First-principles data

CaAc2H8 (Immm) by r²SCAN => EFG tensor eigenvalue Vzz for Ca 2.01 ×10²¹ V/m², quadrupole asymmetry parameter for calcium 0.36, magnitude of e²qQ/h at the Ca site 1.98 MHz, highest ν_NQR(Ca) 0.419 MHz, EFG tensor eigenvalue Vzz for Ac -10.4 ×10²¹ V/m², quadrupole asymmetry parameter for actinium 0.68
monoclinic CdOsBr₆ (C2/m, No. 12) by r2SCAN+rVV10 => EFG tensor eigenvalue Vzz for Cd 16.6 ×10²¹ V/m², quadrupole asymmetry parameter for cadmium 0.32